{"formula": "tetragonal magnesium selenide", "sg": "P4₂/mnm", "case": "(100) biaxial strain, ε_∥ = +1.6%, ε_⊥ = 0", "xc": "DFT-PBEsol", "remark": "without LO-TO splitting", "highest Γ-point phonon frequency [cm⁻¹]": 298}
{"formula": "tetragonal Mo₇V", "sg": "P4/mmm", "xc": "DFT-PBEsol", "DOS within ~0.2 eV of E_F [states/eV per atom]": 0.577, "polycrystalline shear modulus in the Voigt-Reuss-Hill approximation [GPa]": 122.0, "E_Hill [GPa]": 318.3, "elastic stiffness coefficient c11 [GPa]": 424.6, "elastic stiffness coefficient c12 [GPa]": 217.8, "elastic stiffness coefficient c13 [GPa]": 169.0}
{"formula": "monoclinic As₂Ba₄Bi₂InTl₃", "sg": "Cm", "xc": "PBEsol+D3(BJ)", "remark": "doubtful: it includes the strain energy of another functional's geometry", "ΔE_mix vs. Cm Ba₄Tl₃InAs₄ and Cm Ba₄Tl₃InBi₄ [meV/atom]": 14.07}
{"formula": "monoclinic AuV", "sg": "P2₁/m", "xc": "DFT-PBEsol", "bulk modulus B [GPa]": 186}
{"formula": "In5NP3As", "sg": "Imm2", "case": "-2% uniaxial strain along [100]", "xc": "SevenNet-l3i5 (machine-learned potential)", "lowest Γ-point phonon frequency excluding acoustic modes (imaginary reported as negative) [cm⁻¹]": 50.74}
{"formula": "cubic NiPRh", "sg": "F4̄3m", "case": "at the lattice parameters of CuNiP", "xc": "DFT (LDA)", "DOS within ~0.2 eV of E_F [states/eV per atom]": 0.470, "average electron speed at the Fermi level [10⁵ m/s]": 4.915, "maximum local spin moment [μB]": 0.000}
{"formula": "orthorhombic IrRh₂", "sg": "Immm", "xc": "DFT (LDA)", "DOS within ~0.2 eV of E_F [states/eV per atom]": 1.126, "average electron speed at the Fermi level [10⁵ m/s]": 4.961}
{"formula": "Sr4La2AlInO2", "sg": "I4/mmm", "xc": "DFT-r2SCAN", "lowest Γ-point phonon frequency excluding acoustic modes (imaginary reported as negative) [cm⁻¹]": -32.82}